With transition-state theory on HSE06-D3(BJ)//r2SCAN+rVV10, we obtain for the etch step (*Si)3Si• + CH3F(g) → (*Si)3SiF + CH3(g) (the dangling bond taking F from CH3F) on Si(111) surface with each topmost Si atom bonded to one H atom (lateral cell size: 1.15 nm²) (remark: this method missed its lab check on barriers; semilocal DFT tends to lower or remove radicals' barriers) a decadic logarithm of the barrier-crossing frequency per vacant site in s⁻¹ from the gas at 1 Torr and 25 °C of -9.6, a decadic logarithm of the barrier-crossing frequency per vacant site in s⁻¹ from the gas at 1 Torr and 250 °C of -3.6, a decadic logarithm of the barrier-crossing frequency per vacant site in s⁻¹ from the gas at 1 Torr and 600 °C of -0.1 and a log₁₀[k(25 °C)/s⁻¹] for reaction from the adsorbed complex of -2.4.